Computed values

- Pb-alloyed BaTiO₃ perovskite with 2 Pb on the Ba sublattice per 8 formula units, one quasi-random cell, stress-free, space group Cm, pseudocubic axes a ≤ b ≤ c, single domain at 0 K and fixed strain: PBEsol (remark: the same calculation in r2SCAN+rVV10 missed its lab check; the cell is polar, so this may be a frozen ferroelectric's response) minimum principal static relative permittivity 34.8, intermediate principal static relative permittivity 143, maximum static dielectric eigenvalue ε_max 183
- Ruddlesden-Popper phase Ca₄Hf₃O₁₀, monodomain P21/c phase under (001) epitaxial strain of +2%, referred to ideal Ruddlesden-Popper axes a ≤ b, fixed-strain response at 0 K: PBEsol (remark: not checked against measurements; the Ruddlesden-Popper cell can't hold tilts that may lower it) minimum principal static relative permittivity 20.9, intermediate principal static relative permittivity 30.8, maximum static dielectric eigenvalue ε_max 31.8
- LaLuO₃ perovskite, coherent (110) layer, biaxial misfit strain u_m = +2%, single Pnma domain, pseudo-cubic axes ordered a ≤ b, strain-clamped response at 0 K: LDA (remark: not checked against measurements) minimum principal static relative permittivity 25.0, intermediate principal static relative permittivity 28.3, maximum static dielectric eigenvalue ε_max 34.8
- Sn-alloyed SrHfO₃ perovskite with 6 Sn on the Hf sublattice per 8 formula units, single-domain crystal at 0 K modeled by one zero-stress SQS, strain held fixed, space group P1̄, pseudocubic lattice constants a ≤ b ≤ c: r2SCAN+rVV10 with PBEsol's Born charges and ε∞ (remark: this method missed its lab check) minimum principal static relative permittivity 16.6, intermediate principal static relative permittivity 17.9, maximum static dielectric eigenvalue ε_max 19.4
- perovskite-type BaTiO₃ in which lanthanum replaces 1 of the barium atoms and aluminum replaces 1 of the titanium atoms in 8 formula units, single-domain crystal at 0 K modeled by one zero-stress SQS, strain held fixed, space group R3m, pseudocubic lattice constants a ≤ b ≤ c: r2SCAN+rVV10 with PBEsol's Born charges and ε∞ (remark: this method missed its lab check; the cell is polar, so this may be a frozen ferroelectric's response) minimum principal static relative permittivity 58.5, intermediate principal static relative permittivity 109, maximum static dielectric eigenvalue ε_max 109
- Ba-alloyed SrTiO₃ perovskite with 4 Ba on the Sr sublattice per 8 formula units, one quasi-random cell, (111) film at 0% biaxial strain, space group Cc, pseudocubic axes a ≤ b ≤ c, single domain at 0 K and fixed strain: LDA (remark: the same calculation in r2SCAN+rVV10 missed its lab check; for one orientation of the dopants; the cell is polar, so this may be a frozen ferroelectric's response; omits the quantum motion that keeps real SrTiO3 non-polar) minimum principal static relative permittivity 133, intermediate principal static relative permittivity 277, maximum static dielectric eigenvalue ε_max 286
- anatase TiO₂ co-doped with 3 V and 1 Li on Ti sites per 16 formula units, lowest-energy arrangement identified, zero stress, space group P1, ideal anatase setting with a ≤ b, monodomain, clamped (constant-strain) response at 0 K: LDA (remark: the same calculation in r2SCAN+rVV10 missed its lab check; the cell is polar, so this may be a frozen ferroelectric's response) minimum principal static relative permittivity 24.5, intermediate principal static relative permittivity 57.5, maximum static dielectric eigenvalue ε_max 74.2